GGA-PBEsol run on Ir self-diffusion along the coincidence interface of Ir(111) with bcc Ta(110), matched at 6:5 surface cells, rotated by 19.5°, Ta strained by 0.8% and -1.3% (remark: the same calculation in r2SCAN missed its lab check; an idealized interface; metastable, as the host can rebuild around the defect; the defect probably lies lower away from the interface) finished: Ir self-interstitial atom formation energy = 2.76 eV